When a free-standing 1.9 nm thick (110) film of ruthenium monoaluminide in Pm-3m (slab of 9 atomic layers, ordered H adlayer (7.9 atoms/nm²) on the top surface, 300 K, transport along [1-10]) is calculated with PBEsol on rescaled r2SCAN geometries (remark: not checked against measurements; a slightly lower magnetic state may exist), the ballistic conductance per width (Fermi level shifted by -0.2 eV) is 22.9 G₀/nm, the ballistic conductance per width (Fermi level shifted by -0.1 eV) is 22.0 G₀/nm, the ballistic conductance per width (Fermi level shifted by +0.1 eV) is 18.3 G₀/nm and the ballistic conductance per width (Fermi level shifted by +0.2 eV) is 16.2 G₀/nm.
When a free-standing 0.89 nm thick (110) film of molybdenum in Im-3m (number of atomic layers: 4, T: 300 K, transport axis: [1-1-1]) is calculated with PBEsol on rescaled r2SCAN geometries (remark: not checked against measurements), the ballistic conductance per width (Fermi level shifted by -0.2 eV) is 18.2 G₀/nm, the ballistic conductance per width (Fermi level shifted by -0.1 eV) is 18.8 G₀/nm, the ballistic conductance per width (Fermi level shifted by +0.1 eV) is 20.6 G₀/nm and the ballistic conductance per width (Fermi level shifted by +0.2 eV) is 21.6 G₀/nm.
We ran PBEsol on rescaled r2SCAN geometries on a free-standing 0.76 nm thick (110) film of copper in Fm-3m (slab of 6 atomic layers, ordered H adlayer (5.5 atoms/nm²) on the top surface, 300 K, transport along [001]) (remark: not checked against measurements) and found that its ballistic conductance per width (Fermi level shifted by -0.2 eV) is 7.16 G₀/nm, its ballistic conductance per width (Fermi level shifted by -0.1 eV) is 7.19 G₀/nm, its ballistic conductance per width (Fermi level shifted by +0.1 eV) is 7.32 G₀/nm and its ballistic conductance per width (Fermi level shifted by +0.2 eV) is 7.42 G₀/nm.
When a free-standing 1.35 nm thick (110) film of Rh in Fm-3m (10 atomic layers, 300 K, current along [1-10]) is calculated with DFT (r2SCAN) (remark: not checked against measurements; magnetic here, unlike the bulk, perhaps spuriously; functionals differ widely on its moments), the ballistic conductance per width is 26.6 G₀/nm, the ballistic conductance per cross-sectional area is 1.53 ×10¹⁵ S/m², the ratio to the bulk's ballistic conductance per area is 0.663, the ratio to the bulk's conductivity (at the same constant relaxation time) is 0.503 and the share of the ballistic conductance in the better-conducting spin channel is 50 %.